| Formula | Space group | Theory | Result |
|---|---|---|---|
| TaZn7 intermetallic | Fm-3m, No. 225 | rMS-RPBEl | average DOS within approximately ±0.2 eV of the Fermi level 0.274 states/eV per atom |
| NbRh6Ga intermetallic | P4/mmm, No. 123 | GGA-PBEsol | average DOS within approximately ±0.2 eV of the Fermi level 0.715 states/eV per atom |
| AlB4Sb3As2 | R3m, No. 160 | WC | average DOS within approximately ±0.2 eV of the Fermi level 0.184 states/eV per atom |
| Co4ZnIn3 intermetallic | P4/mmm, No. 123 | LDA | average DOS within approximately ±0.2 eV of the Fermi level 0.677 states/eV per atom |
| Sc3As2Te | P-3m1, No. 164 | GGA-PBEsol | average DOS within approximately ±0.2 eV of the Fermi level 0.273 states/eV per atom; G_H 53.86 GPa; Young's modulus (Voigt–Reuss–Hill average) 133.1 GPa; elastic constant C11 153.0 GPa; elastic constant C12 43.70 GPa; elastic constant C13 56.62 GPa |
| Sc4PdNi3 intermetallic | R-3m, No. 166 | SOGGA | average DOS within approximately ±0.2 eV of the Fermi level 0.676 states/eV per atom |
| yttrium cobalt antimonide YCo2Sb2 | I4/mmm, No. 139 | HSE | average DOS within approximately ±0.2 eV of the Fermi level 0.290 states/eV per atom; degree of spin polarisation around E_F -11.16 %; maximum site-projected spin moment 1.125 Bohr magnetons |
| molybdenum thallium chloride MoTlCl6 | Fm-3m, No. 225 | r²SCAN | average DOS within approximately ±0.2 eV of the Fermi level 0.977 states/eV per atom; degree of spin polarisation around E_F 100 %; maximum site-projected spin moment 0.924 Bohr magnetons |